crystal & space group & system & method & E_strained − E_unstrained [meV atom⁻¹] & avg. in-plane stress (+ = tension) [GPa] \\
\hline
Cs3TaS2Se2 & Fmm2 & biaxial ε∥ = +1%, (001) plane & DFT-PBEsol & 0.857 & 0.358 \\